DFT results

pyrite-type platinum dibismuthide(210) slab in Pa-3, No. 205 by r²SCAN → surface energy 0.7 J/m²
C11H15BF2(011) slab in P-1, No. 2 by r2SCAN+rVV10 → surface energy 0.1 J/m²
U2Ca3Na6O12(26-1) slab in C2, No. 5 by r²SCAN (remark: may be polar) → surface energy 0.8 J/m²
SrPd2Sb2 in P4/nmm, (113) surface by r²SCAN → surface energy 0.7 J/m²
PbTe (lead telluride) in P6_3/mmc, No. 194, (10-10)-oriented surface by r2SCAN+rVV10 → surface energy 0.4 J/m²
chalcopyrite lithium indium telluride(102) slab by r2SCAN+rVV10 → surface energy 0.5 J/m²
TlAu5(0001) slab in P6/mmm, No. 191 by r²SCAN → surface energy 0.7 J/m²
TeBrCl(110) slab in P2_1/c, No. 14 by r2SCAN+rVV10 → surface energy 0.2 J/m²